DFT results

amorphous InGaZnO4 of low density (4.75 g/cm³), O atom (bonded to 4 In; 2.82 Å from the defect) at an O vacancy holding one H (charge +1; as H on metal; the missing O was bonded to 3 In; nearest metals In at 2.2 Å, In at 2.2 Å, In at 3.0 Å, Zn at 3.2 Å and In at 3.7 Å) by HSE06 on r2SCAN geometries (remark: such values missed their lab check; a learned potential made the glass) => ¹⁷O quadrupole coupling constant (C_Q) 2.02 MHz